HSEsol predicts that a 2D sheet of ZrSnS2Te2 [Pm, monoclinic] (5L) (remark: doubtful) has an electron work function of 5.69 eV. r²SCAN+rVV10 predicts that CoNi2InSb (11-20) [P-6m2, hexagonal] (4.1 Å slab) has an electron work function of 4.48 eV. LDA gives the (110) surface of Sc4Te4Se [C2/m] (11.3 Å film) an electron work function of 3.96 eV. PBEsol gives ordered LaP0.8As0.2 (001) [Immm, orthorhombic] (10.6 Å slab) an electron work function of 3.32 eV. r²SCAN gives Y2FeIrGa4 (110) [Amm2, orthorhombic] (8.9 Å slab) (remark: not the ground state) an electron work function of 3.93 eV. PBEsol predicts that Pt3Pd2Cu (10-10) [P-3m1, trigonal] (9.4 Å slab) has an electron work function of 5.31 eV. PBEsol gives La2Ni2In (100) [P4/mbm, tetragonal] (3.8 Å slab) an electron work function of 2.49 eV. r²SCAN+SOC predicts that MgSc5Pt4 (101) [P4/mmm, tetragonal] (9.8 Å slab) has an electron work function of 3.84 eV. HISS predicts that SrAgZn2In (100) [Imm2, orthorhombic] (4.3 Å slab) has an electron work function of 3.44 eV. HSE06+D3(BJ) predicts that a 2D sheet of MgZnBi [C2/m, monoclinic] (1L) (remark: doubtful) has an electron work function of 4.16 eV. r²SCAN gives a (100) film of ZrNb2C2 (about 10 Å thick (on the ordered crystal's own axes), with Ge for the outermost C) an electron work function of 4.58 eV. r²SCAN gives Au4Al (010) [Cmmm, orthorhombic] (14.6 Å slab) an electron work function of 5.08 eV.